With HSE06, we obtain for a V$_\text{As}^{0}$ center (site 1 of 3) in rhombohedral GaAl$_5$PAs$_5$ in #146 (periodic cell with 24 atoms) a computed HOMO-LUMO energy gap ΔE$_{HL}$ of 0.000 eV and a maximum site-projected spin moment of 0.076 Bohr magnetons.